Formula & Method & Si 2p shift of the right atom [eV] \\
\hline
H3CO–Si–Si–CH3 dimers at +1% strain & VASP (PBE, half hole) & 0.31 \\